First-principles data

At the LDA level, LaY [P4/mmm] (remark: doubtful: the cell and its end members may not have kept one structure) shows an energy of mixing from La and Y in the Fm-3m structure of 14.10 meV/atom.